Computed values

- CaBa2Sb2 (P-3m1): r²SCAN (remark: without LO-TO splitting) top optical phonon 132 cm-1
- Ga3Fe2 (P-3m1): MACE-MPA-0 (machine-learned potential) (remark: without LO-TO splitting) top optical phonon 278 cm-1
- Al8Co (I4/mmm): PBEsol (remark: without LO-TO splitting) top optical phonon 362 cm-1
- Ru6Nb2Ta3Cu (P4mm): SevenNet-l3i5 (machine-learned potential) (remark: without LO-TO splitting) top optical phonon 240 cm-1
- Cd5Se4Te (R3m): Stillinger-Weber (force field) (remark: without LO-TO splitting) top optical phonon 254 cm-1
- MgCd4STe4 (I-4m2): SevenNet-l3i5 (machine-learned potential) (remark: without LO-TO splitting) top optical phonon 240 cm-1
- ZrMnY2S6 (R3): PET-OMat-S (machine-learned potential) (remark: without LO-TO splitting) top optical phonon 329 cm-1
- NiHfSi3 (Cmmm): PET-OMat-S (machine-learned potential) (remark: without LO-TO splitting) top optical phonon 517 cm-1
- Pb4CdSeTe4 (Imm2): SevenNet-l3i5 (machine-learned potential) (remark: without LO-TO splitting) top optical phonon 148 cm-1
- CuPt-ordered Ga2PAs (R3m), at 0.5 GPa: PBEsol (remark: without LO-TO splitting) top optical phonon 353 cm-1
- SnBaAs (P21/m): PET-MAD-S 1.6 (machine-learned potential) (remark: without LO-TO splitting) top optical phonon 215 cm-1
- Tl2SnF6 (Fm-3m): SevenNet-l3i5 (machine-learned potential) (remark: without LO-TO splitting) top optical phonon 533 cm-1
- PtNi5Fe4 (Amm2): PET-OMat-S (machine-learned potential) (remark: without LO-TO splitting) top optical phonon 278 cm-1
- Pb2AgAu8 (C2/m): PET-OMAD-S (machine-learned potential) (remark: without LO-TO splitting) top optical phonon 159 cm-1
- NiCo5Pd4 (P-6m2): MACE-MPA-0 (machine-learned potential) (remark: without LO-TO splitting) top optical phonon 263 cm-1
- AlRu2Y3 (P4/mmm): PBEsol (remark: without LO-TO splitting) top optical phonon 244 cm-1
- ordered Mg0.5Zn0.5Sc2Ag (R-3m): PBEsol (remark: without LO-TO splitting) top optical phonon 275 cm-1
- ordered MnGe2Se0.5Te2.5 (C2/m): SevenNet-0 (machine-learned potential) (remark: not the ground state; without LO-TO splitting) top optical phonon 152 cm-1
- TlRb2PO4 (Imm2): PBEsol (remark: without LO-TO splitting) top optical phonon 984 cm-1
- MgAg2SiSe4 (I-42m): r²SCAN (remark: without LO-TO splitting) top optical phonon 412 cm-1
- wurtzite-derived BeSiN2, [010] axis strained uniaxially by -0.8%: PBEsol (remark: without LO-TO splitting) top optical phonon 933 cm-1
- C14H8ClNO2 (P212121), pressurized to 3 GPa: rVV10 (remark: without LO-TO splitting) top optical phonon 3171 cm-1
- AlNi2B2 (Cmmm): PBEsol (remark: without LO-TO splitting) top optical phonon 890 cm-1
- Cd4CoIrBa2 (Amm2): SevenNet-l3i5 (machine-learned potential) (remark: without LO-TO splitting) top optical phonon 153 cm-1